The (11-20) surface of Sr2CoCuP2 (P-6m2) (5.9 Å film) was studied in DFT-HSE06, where its magnetic moment equals 0.33 μB/atom. The (100) surface of NiAgZn₄ (C2/m) (17.2 Å film) was studied in DFT-HSE06, where its computed band gap equals 0.00 eV. Within HISS, the (100) surface of Ta₂WSi₂ (P4/mbm) (13.1 Å film) (remark: doubtful: it includes the strain energy of another functional's geometry) is found to have a surface energy of 2.69 J/m2. MgYAuCu (F-43m) was studied in r2SCAN+D3(BJ), where its formation energy equals -0.50 eV/atom. A neutral gallium vacancy defect (next to 4 As) in ordered GaAs₀.₆Sb₀.₄ (Cm) (30-atom cell, from the pure elements) was studied in DFT-PBEsol (remark: doubtful), where its formation energy equals 2.74 eV. Within r2SCAN+D3(BJ), the (112̄0) surface of KYO₂ (P6₃/mmc) (8.6 Å film) is found to have an ionization potential of 3.32 eV. A platinum dopant on an iridium site in Ir₂Rh₇ (P3̄1m) (1 in 6) was studied in DFT-PBEsol, where its substitution energy equals 0.08 eV. Within DFT-HSE06, a sheet of HgGaTeI (remark: doubtful) is found to have an ionization potential of 6.00 eV. A nitrogen dopant on an oxygen site in calcium zirconium oxide (R3̄) (1 in 18) was studied in r2SCAN+D3(BJ), where its net spin moment of the cell equals 1 μB and its largest spin moment on one atom equals 0.707 μB. The (0001) surface of ScFe₆Ge₄ (R3̄m) (19.6 Å film) was studied in r2SCAN+rVV10 (remark: not the ground state), where its magnetic moment equals 1.44 μB/atom. The (112̄0) surface of BaHfAs₂ (P6₃/mmc) (6.0 Å film) was studied in DFT-HSE06, where its density of states within about 0.2 eV of the Fermi level equals 0.209 states/eV per atom. Within DFT-PBEsol, the (11-20) surface of BaIrGa2 (R-3m) (8.6 Å film) is found to have a surface energy of 1.06 J/m2.